{"compound": "UPt(001) slab", "space_group": "Cmcm, #63", "system": "6.0 Å thick film", "method": "DFT-LDA", "net moment [μB/atom]": 0.57}
{"compound": "W₃ReSSe₇", "space_group": "P1, #1", "system": "molybdenum dopant on a tungsten site (next to 2 S and 4 Se), 1/6 substitution", "method": "r²SCAN+D3(BJ)", "remark": "doubtful: the cells may differ in a second way, such as a distortion that only some of them made, so their differences needn't come from the stated change", "substitution energy [eV]": -0.51}